DFT results

At the HSE12s level, a slab model of the (110) surface of Mg4Ag5Zn (approximately 9 Å thick, with In on the outermost Mg sites) (remark: doubtful) shows a density of states within about 0.2 eV of the Fermi energy of 0.303 states/eV per atom. According to vdW-DF-cx, CrIr2Zn in P4/mmm, tetragonal has a density of states within about 0.2 eV of the Fermi energy of 0.652 states/eV per atom and an average electron speed at the Fermi level of 5.055 10⁵ m/s. According to AM05, the (0001) facet of MgAg3 in P6_3/mmc, hexagonal (9.5 Å thick film) (remark: doubtful) has a density of states within about 0.2 eV of the Fermi energy of 0.309 states/eV per atom. At the HSEsol level, the (101) facet of Y5PtZn4 in P4/mmm, tetragonal (6.9 Å thick film) shows a density of states within about 0.2 eV of the Fermi energy of 0.771 states/eV per atom. At the WC level, the (110) facet of AgInSn in F-43m, cubic (4.7 Å thick film) shows a density of states within about 0.2 eV of the Fermi energy of 0.507 states/eV per atom. At the DFT (LDA) level, the (001) facet of MgIr2O6 in P4_2/mnm, tetragonal (13.9 Å thick film) shows a density of states within about 0.2 eV of the Fermi energy of 0.578 states/eV per atom. At the DFT (r2SCAN) level, the (11-20) facet of FeCoNi2 in P-3m1, trigonal (4.9 Å thick film) shows a density of states within about 0.2 eV of the Fermi energy of 0.950 states/eV per atom, a spin polarization around the Fermi energy of -67.25 % and a largest on-site spin moment of 3.277 μB. According to DFT (LDA), the (10-10) facet of Cu2Al in P-3m1, trigonal (14.2 Å thick film) (remark: doubtful: the cells may differ in a second way, such as a distortion that only some of them made, so their differences needn't come from the stated change) has a density of states within about 0.2 eV of the Fermi energy of 0.312 states/eV per atom. At the DFT (r2SCAN) level, the (11-20) facet of YNi2In in R-3m, rhombohedral (4.4 Å thick film) shows a density of states within about 0.2 eV of the Fermi energy of 0.607 states/eV per atom. At the hybrid DFT (HSE06) level, the (100) facet of WRu3 in I4/mmm, tetragonal (3.8 Å thick film) shows a density of states within about 0.2 eV of the Fermi energy of 0.807 states/eV per atom. According to HISS+SOC, LaC8 in P6/mmm has a density of states within about 0.2 eV of the Fermi energy of 0.147 states/eV per atom. According to DFT (LDA), a freestanding sheet of YGaI in P-3m1, trigonal (1 ML) has a density of states within about 0.2 eV of the Fermi energy of 0.252 states/eV per atom. According to r2SCAN+SOC, the (11-20) facet of HfTe in P-6m2, hexagonal (9.2 Å thick film) has a density of states within about 0.2 eV of the Fermi energy of 0.494 states/eV per atom. At the DFT (PBEsol) level, the (010) facet of TeSe in P2_12_12_1, orthorhombic (9.9 Å thick film) shows a density of states within about 0.2 eV of the Fermi energy of 0.296 states/eV per atom. At the BLYP level, AgAuCuSn in P2_1/m, monoclinic shows a density of states within about 0.2 eV of the Fermi energy of 0.298 states/eV per atom. At the DFT (r2SCAN) level, the (100) facet of Pd5Au2Sb in I4/mmm, tetragonal (6.1 Å thick film) shows a density of states within about 0.2 eV of the Fermi energy of 0.533 states/eV per atom. According to DFT (PBEsol), the (110) surface of La6CN2 in P-1 (9.3 Å film) (remark: doubtful: the cells may differ in a second way, such as a distortion that only some of them made, so their differences needn't come from the stated change) has a density of states within about 0.2 eV of the Fermi energy of 0.976 states/eV per atom. According to DFT (LDA), the (110) facet of NiCuZnAl in F-43m, cubic (8.2 Å thick film) has a density of states within about 0.2 eV of the Fermi energy of 0.389 states/eV per atom. At the hybrid DFT (HSE06) level, Pd2Au3Sn2 in C2/m, monoclinic shows a density of states within about 0.2 eV of the Fermi energy of 0.233 states/eV per atom. According to SCAN+rVV10, the (010) facet of ScNiGe in Pnma, orthorhombic (8.1 Å thick film) has a density of states within about 0.2 eV of the Fermi energy of 0.333 states/eV per atom. At the DFT (r2SCAN) level, the (10-11) facet of Au4In2Sb in R-3m, rhombohedral (9.3 Å thick film) (remark: doubtful: the cells may differ in a second way, such as a distortion that only some of them made, so their differences needn't come from the stated change) shows a density of states within about 0.2 eV of the Fermi energy of 0.364 states/eV per atom. According to DFT (r2SCAN), the (100) facet of WMoC in Pca2_1, orthorhombic (9.0 Å thick film) has a density of states within about 0.2 eV of the Fermi energy of 0.538 states/eV per atom. At the hybrid DFT (HSE06) level, SrCo2PAs in I4mm, tetragonal shows a density of states within about 0.2 eV of the Fermi energy of 0.292 states/eV per atom, a spin polarization around the Fermi energy of 58.63 % and a largest on-site spin moment of 1.087 μB. According to WC, the (10-10) facet of CuIn in P6/mmm, hexagonal (10.7 Å thick film) (remark: doubtful) has a density of states within about 0.2 eV of the Fermi energy of 0.424 states/eV per atom.